Task: estimate the WC result for Au6LuY (Pmm2, #25).
Answer: V/N 19.0 Å³ per atom

Q: What does r²SCAN give for PbNiF6 (R-3, #148)?
A: The total magnetic moment per atom is 0.25 Bohr magnetons per atom.

Q: What does optB88-vdW give for Sn incorporated on the Al sublattice in AlAg3La (I4mm, #107) (1 in 5) (remark: doubtful: it includes the strain energy of another functional's geometry)?
A: The ΔE_sub is 0.07 eV.

Q: What does HSE12 give for a (010)-oriented In2PAs surface (Cm, #8) (8.5 Å film)?
A: The electron affinity is 3.68 eV.

Q: What does HSE12s give for Bi incorporated on the S sublattice (next to 1 Co and 3 Cr) in GaCoCr4S8 (F-43m, #216) (1 in 32) (remark: doubtful)?
A: The calculated largest gap near E_F is 0.552 eV and the highest spin moment of any atom is 3.437 μB.

Task: estimate the HSE06 result for a neutral Te-on-Hg antisite (next to 2 Se and 2 Te) in Zn4Hg2SeTe5 (Cm, #8) (36-atom cell, from the pure elements) (remark: doubtful: it includes the strain energy of another functional's geometry).
Answer: E_form 1.99 eV

Q: What does GGA-PBEsol give for a (11-20)-oriented AlGa4P3As2 surface (R3m, #160) (5.9 Å film)?
A: The electron affinity is 5.04 eV.

Task: estimate the r²SCAN result for a (010)-oriented GeSi3C3Sn surface (Amm2, #38) (17.2 Å film).
Answer: vacuum work function 4.95 eV

Q: What does HSE12s give for a (10-10)-oriented CuCs5As2 surface (R-3m, #166) (7.1 Å film) (remark: doubtful: it includes the strain energy of another functional's geometry)?
A: The surface formation energy is 0.19 J m-2.

Q: What does GFN1-xTB (tight binding) give for In7P6As (Cm, #8)?
A: The arithmetic mean of the Voigt and Reuss shear moduli is 23.73 GPa, the isotropic Young's modulus in the Voigt–Reuss–Hill (VRH) scheme is 63.53 GPa, the Poisson's ratio (Voigt–Reuss–Hill average) is 0.339 and the empirically predicted hardness H_V is 3.583 GPa.

Q: What does GGA-PBEsol give for a (110)-oriented Ni2Fe2Mn surface (P4/mmm, #123) (5.2 Å film) (remark: doubtful)?
A: The surface formation energy is 2.83 J m-2.

Q: What does PET-OMat-S (machine-learned potential) give for As substituting for Sn (site 2 of 2) in SnSi3 (P-4m2) (1 in 6)?
A: The ΔE_sub is -0.02 eV.

Q: What does BEEF-vdW give for a neutral H interstitial in TiTaMo2 (P4mm) (32-atom cell)?
A: The mean density of states in a window of roughly ±0.4 eV centred on E_F is 0.959 states/eV per atom.

Task: estimate the MS2 result for HfBe2 (P6/mmm, #191).
Answer: mean density of states in a window of roughly ±0.4 eV centred on E_F 0.548 states/eV per atom

Q: What does PET-OMat-S (machine-learned potential) give for a neutral native Te interstitial in Zn2La5Te (I4/mcm, #140) (32-atom cell, from the pure elements)?
A: The E_form is -1.34 eV.

Task: estimate the HSE06 result for a neutral Cu-on-Al antisite in AlCu3Nb2 (P6_3/mmc, #194) (36-atom cell).
Answer: mean density of states in a window of roughly ±0.4 eV centred on E_F 0.520 states/eV per atom, spin polarisation in the vicinity of the Fermi level -34.36 %, net spin magnetization integrated over the cell 12.01 μB and highest spin moment of any atom 1.008 μB